diamond cubic Si (Fd-3m), As on Si's site next to Pt on Si's site, charge 0, spin 1/2, about Cs symmetry, nucleus: Si with 1 Pt at 2.31 Å and 3 Si at 2.33 to 2.39 Å, 2.31 Å from the atom with the most spin; PBEsol on HSE06 geometries (remark: rough, as it's sensitive to the k-mesh; the isotropic part lacks core polarization); isotropic ²⁹Si hyperfine coupling a 6.55 MHz; axial ²⁹Si hyperfine coupling b (A∥ = a + 2b) 0.01 MHz